Computed values

* PrAuPb (P6$_3$/mmc): DFT-r2SCAN density ρ 11.2 g/cm3
* rock-salt AgF: DFT-r2SCAN (remark: elastically unstable) density ρ 7.07 g/cm3 [observed: density 7.076 g/cm³ (rock salt (B1))]
* Ba$_4$NdMn$_3$O$_{12}$ (R$\bar{3}$m): r2SCAN+U density ρ 6.06 g/cm3
* BiCuF$_6$ (Fm$\bar{3}$m): DFT-r2SCAN density ρ 4.63 g/cm3
* SrSnGeO5 (C2/c): DFT-r2SCAN (remark: elastically unstable) density ρ 5.50 g/cm3
* Sr$_2$CrSbO$_6$ (I4/m): r2SCAN+U density ρ 6.03 g/cm3
* C$_{15}$H$_{13}$N$_3$ (P$\bar{1}$): r2SCAN+rVV10 density ρ 1.35 g/cm3
* In$_2$Se (Pnnm): r2SCAN+rVV10 density ρ 6.15 g/cm3 [observed: In2Se (phase not stated): density 6.17 g/cm³]